Calculated properties

When Ga3Si5P2 (Pmma) is calculated with PBEsol, quasi-harmonic to first order, the average linear thermal expansion coefficient at room temperature (PBEsol) is 3.5 ×10⁻⁶ K⁻¹, the mean linear CTE (300–1000 K, PBEsol) is 4.4 ×10⁻⁶ K⁻¹, the mode-averaged Grüneisen parameter at room temperature calculated with the PBEsol functional is 0.49 and the isochoric thermal pressure coefficient at room temperature calculated with the PBEsol functional is 0.85 MPa/K.

When ordered K0.5Na0.5TmPb2 (P4/mmm) is calculated with PBEsol, quasi-harmonic to first order, the average linear thermal expansion coefficient at room temperature (PBEsol) is 24.6 ×10⁻⁶ K⁻¹ and the mode-averaged Grüneisen parameter at room temperature calculated with the PBEsol functional is 1.72.

We ran PBEsol, quasi-harmonic to first order on RuZrSi3 (I4mm) and found that its average linear thermal expansion coefficient at room temperature (PBEsol) is 10.4 ×10⁻⁶ K⁻¹, its mean linear CTE (300–1000 K, PBEsol) is 11.2 ×10⁻⁶ K⁻¹, its mode-averaged Grüneisen parameter at room temperature calculated with the PBEsol functional is 1.95 and its isochoric thermal pressure coefficient at room temperature calculated with the PBEsol functional is 4.55 MPa/K.

We ran PBEsol, quasi-harmonic to first order on TlEr3 (Pm-3m) and found that its average linear thermal expansion coefficient at room temperature (PBEsol) is 14.8 ×10⁻⁶ K⁻¹, its mean linear CTE (300–1000 K, PBEsol) is 15.2 ×10⁻⁶ K⁻¹, its mode-averaged Grüneisen parameter at room temperature calculated with the PBEsol functional is 1.51 and its isochoric thermal pressure coefficient at room temperature calculated with the PBEsol functional is 2.44 MPa/K.